crystal	symmetry	case	method	result
interstitial H at the Σ11 (113)[1-10] symmetric tilt grain boundary in fluorite CoSi2	-	number of solute atoms per unit GB area = 2.13 nm⁻²	r2SCAN	closest H-Co approach 1.52 Å; closest H-Si approach 1.77 Å; change in grain boundary normal expansion with respect to the clean boundary 0.05 Å
Co	Fm-3m	H migration by the interstitial mechanism, ferromagnetic, at the highest saddle for diffusion in three dimensions, H next to 3 Co	RPBE	d_min(H-Co) 1.59 Å; distance from H to the nearest ideal Co lattice site 1.45 Å; jump length of H 1.54 Å